First-principles data

We ran r2SCAN meta-GGA on the O atom (of those within 4 Å) whose 1s level changes most at an O vacancy (charge +2) in amorphous InGaZnO$_4$ quenched at 270 K/ps (remark: such values missed their lab check; a learned potential made the glass; some sites aren't minima in HSE06; some sites include a lasting rearrangement of the glass) and found that its mean absolute ¹⁷O NQCC (C_Q) of 34 oxygen sites is 3.99 MHz, its smallest absolute ¹⁷O quadrupole coupling constant C_Q among 34 sites is 0.88 MHz, its unsigned ¹⁷O QCC (C_Q), max. over 34 sites is 7.14 MHz and its SD (1σ) of abs(C_Q) for ¹⁷O over 34 sites is 1.76 MHz. We ran LAK on r2SCAN geometries on a hydroxyl's O at interstitial H (charge +1) in non-crystalline In–Ga–Zn oxide with [In]:[Ga]:[Zn] = 1:3:6 (remark: such values missed their lab check; a learned potential made the glass; some sites aren't minima in HSE06; some sites include a lasting rearrangement of the glass) and found that its mean absolute nuclear quadrupole coupling constant C_Q of oxygen-17 across the 3 sites bonded to 1 indium and 1 zinc neighbours is 7.07 MHz, its mean absolute nuclear quadrupole coupling constant C_Q of oxygen-17 across the 6 sites bonded to 1 indium and 2 zinc neighbours is 4.72 MHz and its average of abs(C_Q) for oxygen-17 over the 8 sites where it is bound to 3 Zn is 4.80 MHz.